Calculated properties

[r²SCAN+rVV10//rev-vdW-DF2] adsorbed CH2CHCH on Si-terminated TaSi2(10-12) (remark: the same calculation in rev-vdW-DF2 missed its lab check): formation energy (against CH4(g) and H2(g)) = 2.52 eV
[RPBE//rev-vdW-DF2] CF2 adsorbed on Ir(111) (remark: the same calculation in rev-vdW-DF2 missed its lab check): formation energy (against HF(g), CH4(g) and H2(g)) = 2.62 eV
[r2SCAN meta-GGA] fluorine substituting for oxygen in amorphous indium gallium oxide with In:Ga = 1:1, O site, original bond lengths 1.84 Å (Ga), 2.02 Å (In), 2.21 Å (In), Fermi energy at the CBM, relative to ½F2 and ½O2 (remark: a learned potential made the glass; not checked against measurements; one site in one model): formation energy (charge +1) = -1.10 eV
[rev-vdW-DF2] N(CH3)2 on the (111) surface of rhodium (remark: this method missed its lab check): formation energy (against CH4(g), NH3(g) and H2(g)) = 1.13 eV
[r²SCAN+rVV10//rev-vdW-DF2] CHCHCHC adsorbed on Ru(0001) precovered with 11.8 O per nm², 1.02 nm² cell (remark: the same calculation in rev-vdW-DF2 missed its lab check on clean surfaces): formation energy (against CH4(g) and H2(g)) = 5.75 eV, change in adsorption energy from the clean surface (positive if weaker) = 2.39 eV
[rev-vdW-DF2] atomic H adsorbed on Al/Ni-terminated NiAl(110) precovered with 7.5 Al(CH3) per nm², lateral cell area: 0.94 nm² (remark: this method missed its lab check on clean surfaces): formation energy (against H2(g)) = -0.09 eV, change in adsorption energy from the clean surface (positive if weaker) = 0.22 eV
[r2SCAN meta-GGA] near-interface Si_Hf in an a-HfO2/a-InGaZnO4 stack, 2.5 Å into the amorphous HfO2 from interface 2, at a site bonded to 6 O, Fermi level at the VBM of amorphous InGaZnO4, against Si and hcp Hf (remark: one site in one model; includes a wider rearrangement of the stack; not checked against measurements): formation energy (charge +2) = 1.52 eV, formation energy (charge +1) = 2.35 eV, formation energy (charge 0) = 2.49 eV
[optB88-vdW//rev-vdW-DF2] CH3CH2C surface species on an MoSi2(112) slab (tetragonal, Si-terminated) (remark: the same calculation in rev-vdW-DF2 missed its lab check): formation energy (against CH4(g) and H2(g)) = 1.86 eV
[HSE06 (relaxed in HSE06)] amorphous InGaZnO4 containing an O_i defect, at a site where it rests at charge 0 as a peroxide ion, with O bonded to Ga at 2.00 Å, Zn at 2.28 Å, and O bonded to Ga at 1.93 Å, Zn at 2.14 Å, In at 2.43 Å, Fermi level at the conduction band minimum, against ½O2 (remark: a learned potential made the glass; not checked against measurements, and a related check on crystals missed; one site in one model; includes a lasting rearrangement of the glass): formation energy (charge -2) = -0.93 eV
[DD-PBE0] fluorine substituting for oxygen in amorphous indium zinc oxide with In:Zn = 1:2, substituting for O that had Zn neighbors at 1.92, 1.99 and 2.08 Å and one In at 2.10 Å, Fermi energy at the conduction band edge, with respect to ½F2 and ½O2 (remark: a learned potential made the glass; not checked against measurements; one site in one model; a lower form of another sort isn't counted): formation energy (charge +1) = -0.66 eV
[r2SCAN meta-GGA] O interstitial in amorphous Ga-Zn-O (Ga:Zn = 2:1), site with a peroxide local minimum at q = 0, O–cation distances 2.04 Å (Ga) and 2.21 Å (Ga) at one end, 1.94 Å (Zn) and 2.03 Å (Ga) at the other, EF = E_VBM + Eg, w.r.t. ½O2 (remark: a learned potential made the glass; not checked against measurements, and a related check on crystals missed; a single hole may be bound too weakly; one site in one model): formation energy (charge -1) = -0.43 eV
[r2SCAN meta-GGA] self-trapped holes (a peroxide at charge +2) in amorphous In-Ga-Zn oxide (In:Ga:Zn = 1:3:6), on atoms within a few Å of an O site at the top of the valence band, originally bonded to Zn at 1.93 Å, Zn at 2.02 Å, Zn at 2.03 Å, Zn at 2.13 Å, Fermi level at the conduction band minimum, against the perfect film (remark: a learned potential made the glass; not checked against measurements, and a related check on crystals missed; one site in one model; the holes would rather be in the valence band): formation energy (charge +2) = 2.97 eV
[r2SCAN meta-GGA] two H at a single O vacancy site in In2O3 in the amorphous phase, averaged over sites, Fermi level at EC, chemical potentials from ½O2 and ½H2 (remark: a learned potential made the glass; not checked against measurements): formation energy (charge +2) = 1.44 eV, formation energy (charge 0) = 4.10 eV
[HSE06 hybrid DFT] F on O's site in amorphous In-Ga oxide (In:Ga = 1:2), at an O site originally bonded to Ga at 1.94 Å, Ga at 1.97 Å, In at 2.19 Å, Fermi level at the conduction band minimum, against ½F2 and ½O2 (remark: a learned potential made the glass; not checked against measurements; one site in one model): formation energy (charge +1) = -1.26 eV
[RPBE//rev-vdW-DF2] Hf(NH)I4* on Hf/N-terminated HfN(100) (remark: the same calculation in rev-vdW-DF2 missed its lab check; the program warned about an electronic state): formation energy (against Hf(s), HI(g), NH3(g) and H2(g)) = -8.57 eV
[HISS] H_i near the o-Hf0.5Zr0.5O2(100)/a-SiO2 interface, 2.7 Å into the amorphous SiO2 from interface 2, bonded to 1 O at charge +1, bonded to 1 Si + 1 Zr at charge -1, Fermi level at the VBM of orthorhombic Hf0.5Zr0.5O2, against H2 molecules (remark: one site in one model; its depth differs with its charge; not checked against measurements): formation energy (charge -1) = 5.28 eV
[rev-vdW-DF2] Mo(CH2CHCH) on the (110) surface of molybdenum (remark: this method missed its lab check): formation energy (against Mo(s), CH4(g) and H2(g)) = 2.82 eV
[HSE06 (relaxed in HSE06)] substitutional N at the O site in a-InGaZnO with In:Ga:Zn = 1:2:1, O position with first-shell Ga at 1.84, 1.87 Å and Zn at 2.33 Å in the undefected host, EF at the CB minimum, (1/2)N2 and (1/2)O2 as energy references (remark: a learned potential made the glass; not checked against measurements, and a related check on crystals missed; one site in one model): formation energy (charge +1) = 5.58 eV, formation energy (charge 0) = 4.43 eV, formation energy (charge -1) = 3.73 eV
[r²SCAN+rVV10//rev-vdW-DF2] CHCHC on Al-terminated gamma-TiAl(110) (remark: the same calculation in rev-vdW-DF2 missed its lab check; the slab's lower magnetic state isn't used): formation energy (against CH4(g) and H2(g)) = 3.63 eV
[r2SCAN meta-GGA] O-vacancy defect near the interface of an amorphous SiO2 film on amorphous InGaZnO4, site with 1 Ga, 1 In and 1 Zn neighbors in amorphous InGaZnO4, 6.4 Å away from interface 1, electron chemical potential at the a-InGaZnO4 VBM, with respect to O2 molecules (remark: one site in one model; a nearby site is lower; a lower state of another sort isn't counted; a lower structure may be missing; not checked against measurements): formation energy (charge +2) = 0.48 eV
[RPBE//rev-vdW-DF2] CH3C(CH3)N adsorbed on Co/Si-terminated CoSi(100) (remark: the same calculation in rev-vdW-DF2 missed its lab check): formation energy (against CH4(g), NH3(g) and H2(g)) = 2.89 eV
[HSE06 hybrid DFT] (N2)_i in amorphous In–Ga–Zn–O (In:Ga:Zn = 1:1:2), at a void-edge site hosting molecular N2 at q = 0, neither N coordinated to a metal, EF = EC, N2 gas reference (remark: a learned potential made the glass; not checked against measurements; without dispersion; one site in one model): formation energy (charge 0) = 0.60 eV
[HSE06 hybrid DFT] one extra H2O molecule (intact or dissociated into two OH groups) in amorphous In-Ga-Zn-O (In:Ga:Zn = 5:1:3), at a site beside a void where it rests at charge 0 as two hydroxyls, with O bonded to Zn at 2.06 Å, In at 2.23 Å, In at 2.24 Å, and O bonded to Zn at 2.08 Å, In at 2.15 Å, In at 2.51 Å, Fermi level at the conduction band minimum, against water vapour (remark: a learned potential made the glass; not checked against measurements, and a related check on crystals missed; without dispersion; one site in one model): formation energy (charge 0) = -0.76 eV
[optB88-vdW//rev-vdW-DF2] atomic Al adsorbed on Al/Sc-terminated Al3Sc(111) (remark: the same calculation in rev-vdW-DF2 missed its lab check): formation energy (against Al(s)) = -0.02 eV